Calculated properties

Ni2GeSi (Pmm2), +2.4% uniaxial strain along [001], other dimensions held; PBEsol; average nearest-neighbor distance: 2.386 Å; minimum first-shell coordination distance d_min of Ni: 2.358 Å; longest center-to-vertex distance in the Ni coordination polyhedron: 2.725 Å
O6SnSr2Zr (I4/m), in the Ba2ZrSnO6 lattice; r2SCAN; average nearest-neighbor distance: 2.214 Å; average nearest-neighbor distance at the 12-coordinate Sr site: 2.955 Å
Se2Ti, free-standing 2D crystal; PBE; average nearest-neighbor distance: 2.565 Å; thickness between the outermost atoms: 3.102 Å; lattice parameter a: 3.539 Å; average nearest-neighbor distance at the 6-coordinate Ti site: 2.565 Å
InTe, sheet; PBE; average nearest-neighbor distance: 2.851 Å; thickness between the outermost atoms: 5.600 Å; lattice parameter a: 4.375 Å; average nearest-neighbor distance at the 3-coordinate Te site: 2.883 Å
BiS9Sb5, free-standing 2D crystal; PBE; average nearest-neighbor distance: 2.713 Å; thickness between the outermost atoms: 6.557 Å; lattice parameter a: 3.943 Å; lattice parameter b: 20.52 Å; avg. 1NN shell distance (S site): 2.808 Å
FeB (Pnma), +1% uniaxial strain along [001], other dimensions held; PBEsol; average nearest-neighbor distance: 1.958 Å; minimum first-shell coordination distance d_min of Fe: 2.120 Å; longest center-to-vertex distance in the Fe coordination polyhedron: 2.144 Å
Pt3SSe5, free-standing 2D crystal, in the Sn3SSe5 lattice; PBE; average nearest-neighbor distance: 2.508 Å; thickness between the outermost atoms: 2.517 Å; average nearest-neighbor distance at the 6-coordinate Pt site: 2.535 Å
TiMoGe2 (P-6m2), +2.4% biaxial strain in the (0001) plane, other dimensions held; r2SCAN; average nearest-neighbor distance: 2.655 Å; minimum first-shell coordination distance d_min of Ge: 2.630 Å; longest center-to-vertex distance in the Ge coordination polyhedron: 3.114 Å